Simulation summary

TaV2C2 (tantalum vanadium carbide) (space group R-3m, No. 166); r2SCAN; magnetic moment: 0.00 μB/atom
Fe6SiB2 (space group Immm); r2SCAN; magnetic moment: 1.51 μB/atom
NaMgSb (sodium magnesium antimonide) (space group P4/nmm, No. 129); rev-vdW-DF2; magnetic moment: 0.00 μB/atom
orthorhombic-I zirconium dioxide (space group Pbca, No. 61); r2SCAN+rVV10; magnetic moment: 0.00 μB/atom
intermetallic Sr2Rh12Sn7 (space group P-6, No. 174); PBEsol; magnetic moment: 0.00 μB/atom
LiZr3Te6 (space group P-3m1); rev-vdW-DF2; magnetic moment: 0.00 μB/atom
intermetallic Hf5CuPb3 (space group P63/mcm, No. 193); r2SCAN; magnetic moment: 0.00 μB/atom
Cu2ZnGeTe4 (space group I-4); r2SCAN+rVV10; magnetic moment: 0.00 μB/atom
Hg2SnSiP4 (space group I-4, No. 82); r2SCAN; magnetic moment: 0.00 μB/atom
digallium tritelluride (space group Cc, No. 9); HSEsol; magnetic moment: 0.00 μB/atom
rynersonite (calcium metatantalate); HSE06; magnetic moment: 0.00 μB/atom
NiAs2O4 (space group P42/mbc, No. 135); r2SCAN+U; magnetic moment: 0.00 μB/atom
intermetallic LaPtIn (space group P-62m, No. 189); PBEsol; magnetic moment: 0.00 μB/atom
Gd2H4S (space group R-3m, No. 166); r2SCAN+rVV10; magnetic moment: 0.00 μB/atom
In2AlN3 (space group Cmc21); r2SCANh; magnetic moment: 0.00 μB/atom
Li2Cr3SbO8 (space group P63mc, No. 186); r2SCAN+U; magnetic moment: 0.00 μB/atom